Calculated properties

We ran transition-state theory on r²SCAN+rVV10 on the reaction Ru(EtCp)(dmpd) → C14H19Ru* + H* (by C-H scission; Ru(EtCp)(dmpd) = (2,4-dimethylpentadienyl)(ethylcyclopentadienyl)ruthenium) at a full inhibitor layer of butanethiol (bound by BuSH → C4H9S* + ½ H2; 6.1 per nm²), less one molecule per cell, on bare Cu(111) (1.48 nm² cell, gas at 10 Pa) (remark: not checked against measurements; an unconfirmed saddle; with estimated vibrations) and found that its Arrhenius parameter E$_a$ for the rate constant from the adsorbed state at 250 °C is 3.07 eV, its lg(A/s⁻¹) for the forward reaction of the adsorbed reactant, T = 250 °C is 14.1, its decadic logarithm of the rate coefficient in s⁻¹ for reaction out of the adsorbed state at 250 °C is -15.5 and its log10 of the reaction probability per surface collision at 250 °C is -29.4.
When the reaction Cl* + aniline → NHPh* + HCl on Cl-covered m-HfO$_2$($\bar{1}$11) (terminal: 2.3 nm⁻², bridging: 6.9 nm⁻²) (1.31 nm² surface unit cell, gas-phase pressure of 10 Pa) is calculated with transition-state theory on optB88-vdW//r²SCAN+rVV10 (remark: r2SCAN+rVV10 missed its lab check on sticking probabilities; a lower path may exist; includes the strain of a crowded layer; the saddle may be that of another motion), the Arrhenius parameter E$_a$ for the rate constant from the adsorbed state at 250 °C is 1.51 eV, the decadic logarithm of the rate coefficient in s⁻¹ for reaction out of the adsorbed state at 250 °C is -3.3, the log10(k_−1/s⁻¹) for the reverse step at 250 °C is 6.6 and the log10 of the reaction probability per surface collision at 250 °C is -14.2.
We ran transition-state theory on rev-vdW-DF2//r²SCAN+rVV10 on the reaction [C6H5O3P]H* + HfCl4 → [C6H5O3P]HfCl3* + HCl at a full inhibitor layer of phenylphosphonic acid (bound by PhPO3H2 + OH* → PC6H6O3* + H2O; 3.4 per nm²), less one molecule per cell, on a-SiO$_2$ with an OH site density of 4.1 sites/nm² (1.45 nm² surface unit cell, gas-phase pressure of 10 Pa) (remark: not checked against measurements; from a constrained structure, not a true saddle; one patch of a glass that a learned potential made; the constraint may raise the top; the products lie above the transition state; the slab has a lower form; with estimated vibrations) and found that its Arrhenius parameter E$_a$ for the rate constant from the adsorbed state at 250 °C is 0.40 eV, its decadic logarithm of the rate coefficient in s⁻¹ for reaction out of the adsorbed state at 250 °C is 9.3 and its log10 of the reaction probability per surface collision at 250 °C is 0.0.
We ran transition-state theory on rev-vdW-DF2//r²SCAN+rVV10 on the reaction MoO2Cl2 → MoO2Cl* + Cl* at a full inhibitor layer of 1,3-diisopropylimidazol-2-ylidene (bound by IiPr → C9H15N2* + ½ H2; 1.7 per nm²), less one molecule per cell, on pristine (100) surface of TiN (1.78 nm² surface unit cell, gas-phase pressure of 10 Pa) (remark: not checked against measurements; its electronic state is in doubt; with estimated vibrations) and found that its Arrhenius parameter E$_a$ for the rate constant from the adsorbed state at 400 °C is 0.92 eV, its decadic logarithm of the rate coefficient in s⁻¹ for reaction out of the adsorbed state at 400 °C is 6.3, its log10(k_−1/s⁻¹) for the reverse step at 400 °C is 10.1 and its log10 of the site-normalized forward reaction rate in s⁻¹ at 400 °C, treating the reaction as irreversible is 4.2.